formula; space group; method; valence-band separation Ev1 − Ev2 [eV]
C14H10O2N2Br2; P-1; r2SCAN+rVV10; 0.53
Cs2Sb2O5; P1; r²SCAN; 0.32
scheelite-type KIO4; -; r²SCAN; 0.00
C9H15F3O3; P63; r2SCAN+rVV10; 0.00
Rb2KMg3H9; R-3m; r²SCAN; 0.49
Sb3SeBr7; P3m1; r2SCAN+rVV10; 0.12
Sr3PBr3; I4132; r2SCAN+rVV10; 0.00
ordered InAs0.25P0.75; P-43m; r2SCAN+rVV10; 0.00
K3CdBr5; I4/mcm; r2SCAN+rVV10; 0.14
HoPaN2Se; I4mm; r²SCAN; 0.00
Cs2Ga2TeS3; Cm; r2SCAN+rVV10; 0.00
Rb3KAu2Bi2; Pm; r2SCAN+rVV10; 0.39
Bi3AsO7; C2221; r²SCAN; 0.00
AgHg3SbO6; R-3c; r²SCAN; 0.00
FeSn3Se; Pm-3m; r²SCAN; 0.00
TbBi2O4Cl; P4/mmm; r²SCAN; 0.57